TiN gate on 2.1-nm-thick HfO₂ and 0.7-nm-thick SiO₂ with 3 oxygen-plane and 4 contact-plane vacancies, a capping plane containing 1 Al and 2 Zr, and a second plane containing 1 C; our DFT code (PBE); threshold gate voltage: 0.455 V; log₁₀ of the gate current density Jg: -6.10 A/cm²; channel carrier density ns: 3.33 10¹²/cm²; metal gate EWF: 4.66 eV; ideal work of separation: 8.88 J m-2
TiC/HfO₂/SiO₂ heterostructure (t_HfO₂ = 1.8 nm, t_SiO₂ = 0.7 nm) containing 2 O-plane N, 4 contact-plane Al and 2 second-plane B; VASP (PBE); threshold gate voltage: -0.447 V; log₁₀ of the gate current density Jg: -0.748 A/cm²; channel carrier density ns: 18.9 10¹²/cm²; metal gate EWF: 3.76 eV